1. Sn3SiGe4 [P-43m]: DFT-LDA density of states within about 0.4 eV of the Fermi level 0.072 states/eV per atom
2. HfTi₃N₄ [#65], O replacing N (next to 1 Hf and 5 Ti), 12.5% O: RPBE density of states within about 0.4 eV of the Fermi level 0.371 states/eV per atom
3. Na₂Ti₂Sb₂O [#139]: SCAN density of states within about 0.4 eV of the Fermi level 0.447 states/eV per atom
4. Ti₃Co₃Ge₂Si [#143], neutral Ge monovacancy (next to 3 Co and 6 Ti), 27-atom cell: vdW-DF-cx density of states within about 0.4 eV of the Fermi level 0.697 states/eV per atom
5. RuRhAl₂ [#123]: GGA-PBE (remark: doubtful) density of states within about 0.4 eV of the Fermi level 0.402 states/eV per atom
6. TaNbN₂ [#156], Mo replacing Ta (site 3 of 3), 11.1% Mo: LAK density of states within about 0.4 eV of the Fermi level 0.127 states/eV per atom
7. B1 LuSe: PBEsol+D3(BJ) density of states within about 0.4 eV of the Fermi level 0.458 states/eV per atom
8. TaW₃Se₄Te₄ [#156]: optB88-vdW density of states within about 0.4 eV of the Fermi level 0.219 states/eV per atom
9. GeSi2C2Sn [P3m1]: LAK density of states within about 0.4 eV of the Fermi level 0.068 states/eV per atom
10. elpasolite Rb₂KVF₆, O replacing F, 16.7% O: PW91 density of states within about 0.4 eV of the Fermi level 0.040 states/eV per atom, spin polarisation near the Fermi level 99.94 %, net spin moment of the cell 1 μB, largest spin moment on one atom 1.007 μB
11. Al2PAs [P-3m1], Sn substituting for Al (site 2 of 5), 1 in 24: DFT-LDA density of states within about 0.4 eV of the Fermi level 0.215 states/eV per atom
12. SrPtSi [#198], K replacing Sr, 1 in 8: GGA-PBEsol density of states within about 0.4 eV of the Fermi level 0.277 states/eV per atom
13. Heusler Ni₂MnSn [#225], Mg replacing Mn, 25% Mg: optB88-vdW density of states within about 0.4 eV of the Fermi level 0.588 states/eV per atom, spin polarisation near the Fermi level -17.19 %, net spin moment of the cell 11.25 μB, largest spin moment on one atom 3.338 μB
14. TiHfCN [R3m], Pb substituting for Hf, 1 in 7: GGA-PBEsol density of states within about 0.4 eV of the Fermi level 0.317 states/eV per atom
15. Ga₃NAs₂ [#156]: GGA-PBEsol density of states within about 0.4 eV of the Fermi level 0.099 states/eV per atom
16. Nb₂Se₃Te [#156], neutral Se monovacancy (site 1 of 3), under +1% of biaxial strain in the (0001) plane, 24-atom cell: PBE+D3(BJ) (remark: doubtful) density of states within about 0.4 eV of the Fermi level 0.571 states/eV per atom